Q: What does RPBE-D3//r²SCAN+rVV10 give for atomic N/GaP(110), clean surface (θ = 0.80 nm⁻²) (remark: the same calculation in r2SCAN+rVV10 missed its lab check; a bond of the surface opens)?
A: The adsorption energy (negative if bound) is -3.54 eV and the adsorption energy (against half a free N2 molecule) is 1.52 eV.

Task: estimate the r²SCAN on HSE06 geometries result for Sc on Al's site next to interstitial N in wurtzite AlN in P63mc (charge +2, spin 1/2, about Cs symmetry, nucleus: N with 4 Al at 1.83 to 1.91 Å, 2.91 Å from the atom with the most spin, mean of 2 alike).
Answer: quadrupole coupling eQVzz/h of ¹⁴N 0.29 MHz and net spin on the atom (in its Voronoi cell) 0.011 electrons

Task: estimate the PBE0-D3(BJ)/SMD//B3LYP-D4 result for hydrolysis of Si-O in SiH3-OH by water with H3PO4 assisting, in aqueous solution (associative pathway, 3 additional explicit waters, etchant concentration 1 mol/L) (remark: this method missed its lab check; in ωB97M-V/SMD it lies below a neighboring minimum, so is no barrier from that side).
Answer: Gibbs energy of the first transition state relative to the separated reactants (Si-O forms and H transfer, 25 °C) 46.1 kJ/mol and Gibbs energy of the second transition state relative to the separated reactants (Si-O breaks and H transfer, 25 °C) 46.3 kJ/mol

Task: estimate the ωB97X-D3(BJ) result for the WOF2I2 + HI → WOFI3 + HF protolysis transition state in the gas phase (via the spin-singlet route).
Answer: magnitude of the imaginary frequency 686 cm-1 and total Hirshfeld charge on the first reactant's atoms -0.14 e

Q: What does r2SCAN meta-GGA give for a Ga atom (bonded to 5 O; 2.79 Å from the defect) at an O vacancy (charge +2; the missing O was bonded to 1 In and 2 Ga; nearest metals In at 2.4 Å, Ga at 2.5 Å, Ga at 2.6 Å, Ga at 2.8 Å and Ga at 3.2 Å) in amorphous In-Ga mixed oxide with a molar In-to-Ga ratio of 1:2 (remark: not checked against measurements; a learned potential made the glass; includes a lasting rearrangement of the glass; without the cell's charged background, about 0.2 eV higher per unit of positive charge; with the core hole its sign may differ)?
A: The initial-state Ga 1s binding-energy shift (relative to its element's mean in the defect-free film) is -0.10 eV and the initial-state Ga 1s binding-energy shift (relative to the same atom without the defect) is 0.22 eV.

Task: estimate the r²SCAN+rVV10 result for antipolar orthorhombic (Pbca) Hf0.5Zr0.5O2 (clamped to the polar phase's (011) plane at -2% biaxial strain, in its own lowest orientation, one quasi-random Hf16Zr16O64 cell) (remark: not checked against measurements).
Answer: shortest edge of the pseudocubic cell 5.018 Å, middle edge of the pseudocubic cell 5.056 Å and longest edge of the pseudocubic cell 5.145 Å

Task: estimate the RPBE//rev-vdW-DF2 result for the reaction Ir(C2H4)2(Cp)* → Ir(C2H4)(Cp)* + C2H4* on Ir(111) precovered with 1.2 (Cp) per nm² (in-plane cell area 1.61 nm²) (remark: no saddle was found on the path; the reactant is unbound in this method, so this means little).
Answer: energy of the proposed path's top above the adsorbed reactant 1.72 eV

Task: estimate the rev-vdW-DF2 result for SiH4 adsorbed on the Si-terminated TaSi2(10-12) surface pre-covered by 15.7 F nm⁻² (in-plane cell area 1.53 nm²) (remark: the surface itself rearranges; the layer rearranges into a lower form than its reference; an adsorbed state may be short-lived; it may split as it lands; the layer has a lower arrangement that the search missed; the search may have missed a lower arrangement of the layer; may include a further rebuilding of the surface).
Answer: net Bader charge on the adsorbate 0.08 e, work function change on adsorption -0.27 eV and highest harmonic wavenumber of the adsorbate 2210 cm-1

Q: What does HSE06 on r²SCAN geometries give for a Zn atom (neighbours O at 1.97, 2.04, 2.06 and 2.37 Å; H at 1.78 Å; nearest metal Zn at 2.98 Å; 1.78 Å from the defect) at an O vacancy holding two H (charge +2; as one H on metal and a hydroxyl; the missing O was bonded to 2 In and 2 Zn; nearest metals In at 1.9 Å, Zn at 2.1 Å, Zn at 2.2 Å, Ga at 3.1 Å and In at 3.2 Å) in amorphous indium gallium zinc oxide with an atomic ratio of In:Ga:Zn = 1:1:4 (remark: such values missed their lab check; a learned potential made the glass)?
A: The quadrupole coupling C_Q of ⁶⁷Zn is 8.4 MHz and the field-gradient asymmetry η is 0.79.

Q: What does r²SCAN+rVV10 give for a neutral Be atom on In's site in unpassivated clean InAs(110) surface (A = 1.57 nm² per surface cell)?
A: The Bader charge of the Be atom (in the top atomic layer) is 1.57 e, the Bader charge of the Be atom (in the second atomic layer) is 1.57 e, the Bader charge of the Be atom (in the third atomic layer) is 1.57 e, the Bader charge of the Be atom (in the fourth atomic layer) is 1.57 e and the Bader charge of the Be atom (in the sixth atomic layer) is 1.57 e.

Q: What does r2SCAN meta-GGA give for P63mc 4H-SiC with 1.56% substitution of C by Be (7.6×10²⁰ cm⁻³) (ordered array of neutral impurities on quasi-cubic (k) sites, 4 nearest-neighbor Si, pure host's r2SCAN lattice, local symmetry 3m, spin-orbit coupling neglected) (remark: not checked against measurements; another form is close in energy, and other methods may prefer it; one dopant per cell can't show mixed charge states)?
A: The number of free carriers per dopant in the host's bands is 0.00.

Task: estimate the r²SCAN+rVV10//rev-vdW-DF2 result for the reaction Co(iPr-amd)2(g) + 4 SiH3Cl(g) → CoSi2(s) + 2 CH3CH(CH3)NCCH2(g) + 2 SiCl2(g) + 2 CH3CN(g) + C2H4(g) + 9 H2(g) (iPr-amd: N,N'-diisopropylacetamidinate) (remark: this method missed its lab check, putting depositions too far uphill).
Answer: electronic reaction energy 9.21 eV, reaction free energy with each gas at 1 bar (200 °C) 0.41 eV, reaction free energy with each gas at 1 bar (300 °C) -1.14 eV and reaction free energy with each gas at 1 bar (400 °C) -2.70 eV

Task: estimate the DD-PBE0 on HSE06 geometries result for Cl on O's site next to F on O's site in alpha-Al2O3 in R-3c (charge +1, spin 1/2, about C1 symmetry) (remark: this charge is never the stable one).
Answer: net spin on all the Al atoms 0.53 electrons, net spin on all the Cl atoms 0.02 electrons, net spin on all the F atoms 0.15 electrons and net spin on all the O atoms 0.30 electrons

Task: estimate the r2SCAN meta-GGA result for ZrO2 in No. 29 (polar orthorhombic, axes b < c < a, uniaxial tension along [001], other stresses relaxed).
Answer: transverse strain (along [100], at 8.8% tensile strain) -0.9 % and transverse strain (along [100], at 10% tensile strain) -0.5 %

Q: What does r²SCAN on HSE06 geometries give for F on O's site next to Sr on La's site in hexagonal La2O3 in P-3m1 (charge +1, spin 1/2, on the O site with 6 La at a mean 2.73 Å, about C1 symmetry, nucleus: La with 7 O at 2.29 to 2.82 Å, 2.82 Å from the atom with the most spin) (remark: a lower, rearranged state exists)?
A: The net spin on the atom (in its Voronoi cell) is -0.001 electrons.

Q: What does B3LYP-D4/C-PCM with 12 explicit outer waters give for aqueous [Sn(C6H6O7)(H2O)2] (square pyramidal, singlet, ligand bound by 1 alcohol OH and 2 carboxyl O, protonated at carboxyl O and coordinated alcohol O; ligand, in any protonation state: citrate)?
A: The mean bond length from Sn to the ligand's carboxyl O is 2.248 Å, the mean bond length from Sn to the ligand's alcohol OH is 2.429 Å, the mean bond length from Sn to water is 2.578 Å, the number of hydrogen bonds donated to the outer waters is 4 and the number of hydrogen bonds accepted from the outer waters is 5.

Task: estimate the r²SCAN+rVV10 on rescaled rev-vdW-DF2 geometries result for interstitial O in the subsurface of Si-terminated Mo3Si(110) (least tightly bound of 7 adsorbed O per cell (10.3 per nm²), incorporated at its most favorable site up to 2.15 Å into the slab, with the others kept on the surface) (remark: the same calculation in rev-vdW-DF2 missed its lab check on pure metals; metastable, as a structure with another adatom moved lies over 1 eV lower).
Answer: energy relative to O on the surface 2.27 eV

Task: estimate the RPBE//rev-vdW-DF2 result for the reaction Rh(EtCp)(chd)* → Rh(cyclo[CH2CHCHCHCHCH])(EtCp)* + H* on Rh(111) precovered with 5.7 NH per nm² (1.57 nm² cell, chd: 1,3-cyclohexadiene) (remark: it binds differently on the clean surface).
Answer: energy of the transition state less that on the clean surface, both relative to the gas 0.75 eV

Q: What does r2SCAN meta-GGA give for an In atom (with a share of the trapped electrons; neighbours O at 2.06, 2.15, 2.30 and 2.40 Å; H at 1.75 Å; nearest metal Ga at 3.24 Å; 1.75 Å from the defect) at an O vacancy with one H 2.7 Å away (charge -1; as H on metal; the missing O was bonded to 3 In; the metals nearest to the vacant site are Ga at 1.6 Å, In at 2.1 Å, In at 2.1 Å, In at 2.2 Å and In at 3.9 Å) in amorphous indium gallium zinc oxide with an atomic ratio of In:Ga:Zn = 10:1:1 (remark: such values missed their lab check, which had only other elements; a learned potential made the glass; it may ionize in a larger cell; metals trap two of the electrons, and in HSE06 such forms are almost never as stable as charge +1)?
A: The quadrupole coupling C_Q of ¹¹⁵In is -481 MHz and the field-gradient asymmetry η is 0.30.

Task: estimate the PBEsol (partly with r²SCAN force constants) + T-matrix and Boltzmann transport result for a substitutional tellurium impurity (TeSi) in diamond cubic Si (BTE-RTA at 300 K, neutral defect density of 1e20 cm^-3) (remark: the same calculation in r2SCAN missed its lab check; rough, as its electronic state depends on the k-points; sensitive to a small gap between the defect's levels).
Answer: phonon frequency (below which 50% of the heat is carried) 1.3 THz and phonon mean free path (below which 50% of the heat is carried) 720 nm

Q: What does harmonic transition-state theory on RPBE//rev-vdW-DF2 give for the reaction Ni(CH2CHCH2)(Cp)* → Ni(cyclo[CCHCHCHCH])(CH2CHCH2)* + H* on Ni-terminated δ-Ni2Si(100) (axes b < a < c) precovered with 2.9 N(CH3)2 per nm² (in-plane cell area 1.05 nm²) (remark: the layer rearranges into a higher form than its reference, and a lower one may exist; may be too fast, as any rise to the separated fragments isn't counted)?
A: The log10 of the reaction probability per collision from the gas (300 °C, if the layer doesn't block it) is -21.4.

Task: estimate the binary-encounter-Bethe (BEB) theory on G0W0 levels//ωB97X-D3(BJ) result for gaseous RuMeCl3 (name: trichloro(methyl)ruthenium) (remark: not checked against measurements; a ground state's spin is unsure).
Answer: peak total electron-impact ionization cross section 19.1 Å² and electron energy at the peak of the ionization cross section 71 eV

Task: estimate the HSE06 ΔSCF on r²SCAN+rVV10 geometries result for a surface F atom (bonded to Hf; 0.4 Å below the adsorbate-free surface's top heavy atom; one of 2 alike) beside intact adsorbed acetone on fluorinated monoclinic HfO2(-111), with 18.3 F per nm² (coverage 0.76 per nm²) (remark: its lab check passed, but had no case like this; the surface is metastable, as it has a lower form; a bond of the surface opens).
Answer: core-level F 1s binding energy (from the vacuum level of the adsorbate-free surface, calibrated to one measured line) 691.17 eV

Task: estimate the r²SCAN+rVV10 result for a magnesium interstitial (Mg_i) in rhombohedral Bi2Se3 in No. 166.
Answer: distance from the Mg atom to its nearest neighbour, Se (charge +2) 2.72 Å